r2SCAN+rVV10 predicts that Sb-121 Mossbauer data on yttrium iridium antimonide (Y10IrSb5) (space group No. 26) has a mean isomer shift against InSb of 1.75 mm/s.
r2SCAN+U+rVV10 shifted to the HSE06 gap gives WCs2Cl2F4 (space group No. 12) a refractive index at 589 nm (at 30° from c) of 1.67, a refractive index at 589 nm (along b) of 1.69 and a refractive index at 589 nm (at 27° from a) of 1.79.
DFT-r2SCAN gives calcium gallium germanide (Ca2Ga2Ge) (space group No. 12) a permittivity at 633 nm (ε1) of 6.9 and a permittivity at 633 nm (ε2) of 23.
DFT-r2SCAN predicts that intermetallic Fe3Rh2Pt (space group No. 123) has a log moment slope with log volume of 0.48 and a hydrostatic bulk modulus of 212 GPa.
r2SCAN+U predicts that K2CoF4 (potassium tetrafluorocobaltate(II)) (space group No. 12) has a net magnetic moment of 0.00 μB/atom.
DFT-r2SCAN predicts that NiCe3SiS7 (space group No. 173) has a formation energy of -1.79 eV/atom.
DFT-r2SCAN predicts that intermetallic Sr2Ag4In5 (space group No. 69) has an interband ε2 (0.5 eV) of 114, an interband ε2 (0.75 eV) of 60, an interband ε2 (1 eV) of 48, an interband ε2 (1.25 eV) of 28, an interband ε2 (1.5 eV) of 20 and an interband ε2 (2 eV) of 14.
DFT-r2SCAN gives strontium gold gallium germanide (Sr2AuGa4Ge3) (space group No. 115) a field gradient Vzz (Sr) of 1.61 ×10²¹ V/m², a field gradient's asymmetry (Sr) of 0.46, a quadrupole coupling size (Sr) of 11.9 MHz and a highest NQR line (Sr) of 1.95 MHz.